Within LDA, LaYBi (100) (P4/nmm) (9.2 Å film) is found to have a workfunction of 3.34 eV. NbPt2Pd6 (001) (C2/m) (5.9 Å film) was studied in HISS, where its workfunction equals 5.18 eV. Within r²SCAN, FeCo6Ni5 (001) (Immm) (5.2 Å film) is found to have a workfunction of 4.58 eV. Y2Pt2Bi (100) (P4/mbm) (15.8 Å film) was studied in LDA, where its workfunction equals 3.65 eV. B8 AlP (11-20) (5.4 Å film) was studied in HSE06 (remark: doubtful), where its workfunction equals 5.87 eV. Within r²SCAN, Ti5CN4 (110) (I4/mmm) (8.4 Å film) is found to have a workfunction of 2.94 eV. Cu8P (100) (I4/mmm) (15.1 Å film) was studied in r²SCAN+D3(BJ), where its workfunction equals 4.26 eV. Sn2GeSi (10-10) (P-3m1) (11.0 Å film, hydrogen-capped) was studied in HSE06, where its workfunction equals 4.17 eV. Within LDA, Co2Cu2Al (001) (I4/mmm) (7.1 Å film) is found to have a workfunction of 4.88 eV. Within r²SCAN+rVV10, the (11-20) surface of LaFe2Si (R-3m) (4.0 Å film) is found to have a workfunction of 3.65 eV. Within vdW-DF2, a (100) thin film of Ca2AgIn (about 10 Å thick ({110} on the underlying cubic axes), with La for the outermost Ca) is found to have a workfunction of 3.35 eV. Within PBEsol, FrPbSb (010) (C2/m) (9.2 Å film) is found to have a workfunction of 2.95 eV.